formula; space group; theory; remark; result
monoclinic La2MnZrS6; P21/c; HSE06; -; computed direct gap E_g^dir 2.45 eV
orthorhombic Ba2RhZn3; Fmmm; r2SCAN; -; "Drude plasma frequency 3.55 eV; √⟨v_F²⟩ 4.08 ×10⁵ m/s; ρ_0λ product 18.2 ×10⁻¹⁶ Ω m²; ω_p,min 2.60 eV; maximum Drude plasma frequency 4.14 eV; figure of merit ρλ along the optimal transport axis 14.2 ×10⁻¹⁶ Ω m²"
tetragonal Ti5VPd4; P4/mmm; r2SCAN; -; "ρλ along the worst axis 19.9 ×10⁻¹⁶ Ω m²; spin polarization P of the electric current 25 %"
monoclinic Ba5Ca2; C2/c; r2SCAN; -; "closest Ca–Ca contact distance 4.10 Å; closest Ba–Ba contact distance 4.25 Å; d_NN(Ba–Ca) 4.25 Å"
tetragonal Sc5Co2Pt; I4/mcm; r2SCAN; -; "Sc 3d projected DOS at the Fermi level (states/eV per Sc atom) 0.73; Co 3d projected DOS at the Fermi level (states/eV per Co atom) 0.48; Pt 5d projected DOS at the Fermi level (states/eV per Pt atom) 0.091"
tetragonal YNiCuSn2; I-4m2; r2SCAN; -; N(E_F) including spin-orbit coupling 0.39 per eV per atom
Zr4C2P; Cmcm; r2SCAN; -; "Drude plasma frequency 2.84 eV; √⟨v_F²⟩ 4.00 ×10⁵ m/s; ρ_0λ product 25.8 ×10⁻¹⁶ Ω m²; ω_p,min 2.48 eV; maximum Drude plasma frequency 3.29 eV; figure of merit ρλ along the optimal transport axis 20.1 ×10⁻¹⁶ Ω m²"
cubic V6PdAl; Pm-3; r2SCAN; -; "R at λ = 450 nm 60 %; R at λ = 550 nm 63 %; R at λ = 633 nm 65 %; R at λ = 650 nm 65 %"
YTaON2; P1; r2SCAN shifted to the HSE06 gap; -; "long-wavelength limit of the optical refractive index n_∞ 2.68; optical dielectric constant 7.19; real part of the complex refractive index at 589 nm 2.86; long-wavelength Δn 0.161; 589 nm birefringence 0.214; V_d 11"
triclinic Gd3CuO6; P-1; r2SCAN shifted to the HSE06 gap; -; "computed absorption onset energy minus bandgap 0.42 eV; absorption threshold for vertical transitions at α = 10 μm⁻¹ 2.83 eV; direct absorption coefficient at 589 nm 0.00 per μm; theoretical maximum power conversion efficiency of a 0.5 μm thick solar cell from direct absorption 9.0 %"
C17H18N2S2; P-1; r2SCAN+rVV10; -; "⟨q_Bader⟩(C) 0.10 e; ⟨q_Bader⟩(H) 0.05 e; ⟨q_Bader⟩(N) -1.27 e; ⟨q_Bader⟩(S) -0.04 e"
VCrMn2; P4/mmm; r2SCAN; may be wrong, to judge by measurements; "magnetic Curie temperature 2930 K; MFA critical temperature T_c 3780 K; Weiss temperature θ_W -5480 K; energy width of the spin-wave spectrum 950 meV"
tetragonal La2ZrRh4Ge3; P-4m2; r2SCAN; -; "per-atom electron population of the occupied Rh(4d) states 8.3; occupied Rh 4d band center relative to the Fermi level -2.82 eV; per-atom electron population of the occupied Ge(4s) states 1.3; occupied Ge 4s band center relative to the Fermi level -9.24 eV; per-atom electron population of the occupied Ge(4p) states 2.8; occupied Ge 4p band center relative to the Fermi level -3.33 eV"
tetragonal Am2Ti2O5S2; I4/mmm; r2SCAN; -; "magnetization 0.83 T; spin polarization at E_F 100 %"
rhombohedral Mg2Co3CrS8; R-3m; r2SCAN; -; "⟨q_Bader⟩(Mg) 1.66 e; ⟨q_Bader⟩(Co) 0.86 e; ⟨q_Bader⟩(Cr) 1.41 e; ⟨q_Bader⟩(S) -0.91 e"
monoclinic CdCl2·2H2O; C2/m; r2SCAN+rVV10; -; "hole mass 11° off [10−1] 1.0 m0; hole mass 24° off [101] 1.6 m0; hole effective mass along the b axis 35 m0"